Computed values

DFT (PBE) predicts that Sr2AlNbO6 [P4/mmm] (+0.75% uniaxial strain along [100]) has an orientationally averaged effective hole mass (harmonic average) of 1.253 m_0, an energy relative to the unstrained structure of 0.642 meV/atom and a tension-positive uniaxial stress of 2.207 GPa.
r2SCAN meta-GGA gives TiW₃Co₈ [P-4m2] an electronic DOS in a window of about ±0.4 eV centered on the Fermi energy of 1.060 states/eV per atom, a spin polarization near E_F of -17.73 % and a largest single-site spin moment (m_max) of 1.803 μ_B.
PBE+D3 predicts that Al₄Te₂SeS [P3m1] (+3% biaxial strain in (0001), no Poisson relaxation) has an energy relative to the unstrained structure of 14.40 meV/atom and an average in-plane normal stress (+ tensile, − compressive) of 2.648 GPa.
WC gives AuAlPt₂F₁₂ [P-1] (remark: doubtful: it includes the strain energy of another functional's geometry) a formation energy per atom of -1.69 eV/atom.